Calculated properties

* isolated Ir adatom on Cu(111) under 1.5% biaxial tensile strain: transition-state theory on RPBE with r²SCAN+rVV10's prefactor (remark: not checked against measurements; functionals disagree on its spin; only a scale, as the barrier is under 3 kT) rate per path of hopping in the easiest direction (25 °C) 8.1e+10 s⁻¹, rate per path of hopping in the easiest direction (100 °C) 1.5e+11 s⁻¹, rate per path of hopping in the easiest direction (250 °C) 2.9e+11 s⁻¹, rate per path of hopping in the easiest direction (400 °C) 4.2e+11 s⁻¹